MgRhCuSn [F-43m], (110) surface, 4.4 Å film
functional: SevenNet-l3i5 (machine-learned potential)
surface energy per unit area: 0.7 J/m²

MgAgCu2(100) slab [I4/mmm], 7.7 Å thick
functional: SCAN+rVV10
remark: doubtful: it includes the strain energy of another functional's geometry
surface energy per unit area: 1.3 J/m²

Cu2HgSiS3Se [Cm], (010) surface, 11.6 Å film
functional: PET-OMat-S (machine-learned potential)
surface energy per unit area: 0.4 J/m²

Be6NiZn [R-3m], (11-20) surface, 9.2 Å film
functional: PET-OMat-S (machine-learned potential)
surface energy per unit area: 1.5 J/m²

Zr4GeC2S(11-20) slab [P-6m2], 6.7 Å thick
functional: r²SCAN
surface energy per unit area: 2.2 J/m²

Hf4Rh3Zn [I4/mmm], (100) surface, 11.6 Å film
functional: SevenNet-l3i5 (machine-learned potential)
remark: doubtful: the cells may differ in a second way, such as a distortion that only some of them made, so their differences needn't come from the stated change
surface energy per unit area: 1.1 J/m²

IrCu3Al6(11-20) slab [P3m1], 8.3 Å thick
functional: r2SCAN+SOC
remark: doubtful: it includes the strain energy of another functional's geometry
surface energy per unit area: 1.4 J/m²

Ca2GaAl2 [C2/m], (010) surface, 6.7 Å film
functional: HSE03
remark: doubtful: it includes the strain energy of another functional's geometry
surface energy per unit area: 0.9 J/m²

IrRhZnAl(110) slab [F-43m], 10.5 Å thick
functional: optB88-vdW
surface energy per unit area: 2.1 J/m²

Cs2CuAuBr6(100) slab [I4/mmm], 11.3 Å thick
functional: r²SCAN
surface energy per unit area: 0.1 J/m²

ordered Ba0.25Ca0.75Se(110) slab [P4/mmm], 9.2 Å thick
functional: MACE-MPA-0 (machine-learned potential)
surface energy per unit area: 0.3 J/m²

MgLa2HfO6(11-20) slab [R-3], 11.4 Å thick
functional: BEEF-vdW
remark: doubtful: it includes the strain energy of another functional's geometry
surface energy per unit area: 1.1 J/m²

SrInSn4(010) slab [Immm], 7.0 Å thick
functional: PET-OMAD-S (machine-learned potential)
surface energy per unit area: 0.7 J/m²

Ni3Sn2(10-11) slab [R-3m], 8.8 Å thick
functional: HISS
remark: doubtful: it includes the strain energy of another functional's geometry
surface energy per unit area: 1.4 J/m²

Ta5Mo3(010) slab [C2/m], 8.0 Å thick
functional: HSE
remark: doubtful: it includes the strain energy of another functional's geometry
surface energy per unit area: 3.3 J/m²

WSi2O6(001) slab [C2/c], 4.8 Å thick
functional: r²SCAN
surface energy per unit area: 1.5 J/m²

Sr3MgIn2 [P4/mmm], (110) surface, 8.6 Å film
functional: GGA-PBEsol
surface energy per unit area: 0.6 J/m²

ordered CdS0.4Te0.6(100) slab [Imm2], 4.4 Å thick
functional: GGA-PBEsol
surface energy per unit area: 0.2 J/m²

FeNi2(10-10) slab [P-62m], 11.7 Å thick
functional: HSE12
remark: doubtful: it includes the strain energy of another functional's geometry
surface energy per unit area: 1.9 J/m²

CaLa2Pt2(101) slab [P4/mbm], 14.4 Å thick
functional: r2SCAN+SOC
remark: doubtful: it includes the strain energy of another functional's geometry
surface energy per unit area: 1.0 J/m²

Li2UN2 [P-3m1], (11-20) surface, 8.6 Å film
functional: LDA+SOC
remark: doubtful: it includes the strain energy of another functional's geometry
surface energy per unit area: 1.5 J/m²

U4ReOsAl6 [P-3m1], (10-10) surface, 13.6 Å film
functional: GGA-PBEsol
surface energy per unit area: 1.5 J/m²

Pb6S2SeTe3(010) slab [C2/m], 13.2 Å thick
functional: PET-MAD-S 1.6 (machine-learned potential)
surface energy per unit area: 0.3 J/m²

BaPtPdIn2(100) slab [P4/nmm], 9.5 Å thick
functional: MS0
remark: doubtful: it includes the strain energy of another functional's geometry
surface energy per unit area: 0.8 J/m²

AgCuIn2Te4(100) slab [I-42m], 15.8 Å thick
functional: HSE
surface energy per unit area: 0.6 J/m²

rutile-type ruthenia(100) slab, 8.9 Å thick
functional: r²SCAN
remark: doubtful: it includes the strain energy of another functional's geometry
surface energy per unit area: 1.7 J/m²

V2Ni3(001) slab [Cmcm], 4.1 Å thick
functional: GGA-PBEsol
surface energy per unit area: 2.5 J/m²

MnNiCu2(100) slab [I4/mmm], 3.5 Å thick
functional: HSE
remark: doubtful: it includes the strain energy of another functional's geometry
surface energy per unit area: 1.5 J/m²

C14 TiCr2(10-10) slab, 4.2 Å thick
functional: DFT-LDA
remark: doubtful: it includes the strain energy of another functional's geometry
surface energy per unit area: 3.3 J/m²

KPbBi(11-20) slab [P6_3mc], 9.3 Å thick
functional: DFT-LDA
remark: doubtful: it includes the strain energy of another functional's geometry
surface energy per unit area: 0.4 J/m²

Co8Au(001) slab [I4/mmm], 7.1 Å thick
functional: GGA-PBEsol
surface energy per unit area: 2.6 J/m²

MoGeSi(101) slab [P4/nmm], 12.4 Å thick
functional: vdW-DF3-opt2
remark: doubtful: it includes the strain energy of another functional's geometry
surface energy per unit area: 2.2 J/m²